Simulation summary

crystal & case & functional & remark & result \\
\hline
aqueous-phase Si–Br bond breaking induced by the HF$_{2}$⁻ ion in Si(SiH$_{3}$)$_{3}$–Br (model cluster for halogen-etched silicon) & plus 3 explicit H2O, etchant conc. 1 M, proceeding associatively & PBE0-D3(BJ)/SMD//B3LYP-D4 & this method missed its lab check & Gibbs energy of the intermediate relative to the separated reactants (adduct, 25 °C) -11.5 kJ/mol; Gibbs energy of the product complex relative to the separated reactants (25 °C) -25.0 kJ/mol \\
the aqueous oxidation of the Si-Si bond of Si(SiH3)F2-SiH3 (a cluster model of silicon) by H2SO5 & 3 further explicit waters, etchant at 1 mol/L, its parts already together, multistep oxidation & PBE0-D3(BJ)/SMD//B3LYP-D4 & this method missed its lab check & Gibbs energy of the intermediate relative to the separated reactants (adduct, 25 °C) 62.4 kJ/mol; Gibbs energy of the second transition state relative to the separated reactants (Si-O forms, Si-Si breaks, O-O breaks and H transfer, 25 °C) 67.7 kJ/mol; Gibbs energy of the product complex relative to the separated reactants (25 °C) -501.7 kJ/mol \\